Calculated properties

We ran transition-state theory on optB88-vdW//r2SCAN+rVV10 (no better than guessing on published processes) on the initial uptake of trimethylindium after the inhibitor aniline (100 Pa; a layer with a one-molecule gap in each cell wherever it stays) on Mo(110) (clean) vs. a-SiO₂ (4.1 OH nm⁻²) (under 10 Pa of precursor) (remark: r2SCAN+rVV10 missed its lab check on sticking probabilities; first steps on ideal surfaces, not a film's selectivity; one patch of a glass that a learned potential made; the slab has a lower form; this approach missed its lab check on selectivity; uptake on Mo(110) may be too high) and found that its log10(R_Mo(110)/R_SiO₂) for uptake at 150 °C is 0.0, its log10(R_Mo(110)/R_SiO₂) for uptake at 250 °C is 0.0 and its log10(R_Mo(110)/R_SiO₂) for uptake at 350 °C is 0.2.
When off-center C on the Al site in Al₄Ca [I4/mmm] (Wyckoff position 4e (Al)) is calculated with r²SCAN (remark: a host atom left its site as it relaxed; may depend on the cell's size), the Ω_rel (supercell size: 180 sites) is -24.8 Å³, the minimum interatomic distance between the defect atom and Al is 2.03 Å and the C defect-atom offset from the site center, Δr is 0.91 Å.
When a Si atom (bonded to 3 O at 1.62 to 1.68 Å and 1 C at 1.85 Å; 2.6 Å from the defect's centre; 0.9 Å into the amorphous SiO2 from the interface at the C face (000-1) of 4H-SiC) at an O vacancy (charge -1; spin moment 1 μB; 1.7 Å into the amorphous SiO2 from the interface at the C face (000-1) of 4H-SiC) in a stack of SiO₂ on polar 4H-SiC surfaces is calculated with HSE06 ΔSCF (remark: atoms' shifts narrowly missed their lab check; one small model of the interface; the mean of any spin-split line; the frozen core made Si's shifts 12% too large in test molecules), the ΔBE (Si 2p, same atom, with defect minus without) is -0.74 eV.
We ran optB88-vdW//rev-vdW-DF2 on TiF adsorbed on Si/Ti-terminated C54-TiSi2(131) (axes a < b < c) (remark: the same calculation in rev-vdW-DF2 missed its lab check) and found that its formation energy with Ti(s), HF(g) and H₂(g) as reference states is -2.36 eV.